{"formula": "Ti₂AsPSe₈", "sg": "C2/m", "case": "(001) biaxial strain, ε = -2.4%", "xc": "r²SCAN+D3(BJ)", "lattice parameter a [angstrom]": 11.77, "length of lattice vector b [angstrom]": 6.782, "length of lattice vector c [angstrom]": 8.630, "density [g/cm3]": 5.369, "average nearest-neighbor distance ⟨dNN⟩ [angstrom]": 2.505, "distance from selenium to the closest atom in its first coordination shell [angstrom]": 2.467}
{"formula": "PdVTe₄", "sg": "Cm", "xc": "optB88-vdW", "magnetic moment [μ_B/atom]": 0.16}
{"formula": "bcc SF6", "sg": "Im-3m", "case": "at 8 GPa", "xc": "HSE06+D3", "remark": "doubtful: two programs disagree under rev-vdW-DF2", "relative volume change [%]": -21.14}
{"formula": "NiCaPH", "sg": "P6₃mc", "xc": "RPA@r²SCAN", "formation energy per atom [eV atom⁻¹]": -0.57}
{"formula": "copper aluminate (CuAl₂O₄)", "sg": "P-42m", "xc": "MACE-MPA-0 (machine-learned potential)", "VRH shear modulus G [GPa]": 42.31, "Hill Young's modulus EH [GPa]": 111.7, "elastic stiffness constant C11 [GPa]": 140.8, "elastic stiffness constant C12 [GPa]": 114.7, "elastic stiffness constant C13 [GPa]": 73.28, "elastic stiffness constant C33 [GPa]": 136.0}
{"formula": "RbRhS2", "sg": "R3m", "xc": "HSE", "formation energy per atom [eV atom⁻¹]": -0.92}
{"formula": "InNbF₃", "sg": "Pm-3m", "xc": "rev-vdW-DF2", "DOS within ~0.2 eV of EF [states/eV per atom]": 1.300}
{"formula": "Ta4Te7S", "sg": "Pm", "case": "+4.5% biaxial strain in the (001) plane", "xc": "r²SCAN+D3(BJ)", "DOS within ~0.4 eV of EF [states/eV per atom]": 0.538, "strain energy Es [meV per atom]": 43.49, "mean biaxial stress (tension positive) [GPa]": 5.680}
{"formula": "Na₂SiSe₃", "sg": "Cmc2₁", "xc": "EV93", "me* [mₑ]": 0.96}
{"formula": "Sn₂CuNi₄Sb", "sg": "I4/mmm", "xc": "HSE", "formation energy per atom [eV atom⁻¹]": 0.16}
{"formula": "TiLa₃Sb₅", "sg": "P6₃/mcm", "case": "-3% uniaxial deformation along [11-20], cell otherwise fixed", "xc": "r²SCAN", "average nearest-neighbor distance ⟨dNN⟩ [angstrom]": 3.017, "distance from antimony to the closest atom in its first coordination shell [angstrom]": 2.822, "d_max from Sb to its first coordination shell [angstrom]": 3.551}
{"formula": "GaRuMnNb", "sg": "F-43m", "case": "(001) biaxial strain, ε = -3%", "xc": "GGA-PBEsol", "DOS within ~0.2 eV of EF [states/eV per atom]": 0.850, "average electron speed at the Fermi level [10⁵ m/s]": 2.188, "spin polarization near the Fermi level [%]": -77.40, "maximum spin magnetic moment on a single atom [Bohr magnetons]": 0.899, "spin-orbit-induced magnetic anisotropy energy (positive for an easy axis) [meV per atom]": -0.003, "magnetocrystalline anisotropy constant K (K > 0 for an easy axis) [MJ/m³]": -0.039}
{"formula": "InAlO3", "sg": "R3c", "xc": "r²SCAN", "formation energy per atom [eV atom⁻¹]": -2.52}
{"formula": "Au3Cu2", "sg": "R-3m", "case": "on the lattice of Pd3Cu2", "xc": "r²SCAN+SOC", "DOS within ~0.2 eV of EF [states/eV per atom]": 0.277}
{"formula": "HgCs₂F₆", "sg": "Fm-3m", "xc": "MS0", "DOS within ~0.2 eV of EF [states/eV per atom]": 1.124}
{"formula": "FeRhZr₄", "sg": "I422", "xc": "N12", "formation energy per atom [eV atom⁻¹]": -0.36}